Computed values

Within r2SCAN meta-GGA, the TlBaLaSc$_{2}$Se$_{2}$S$_{4}$(10-1) surface [#2] is found to have an ionization energy of 4.47 eV.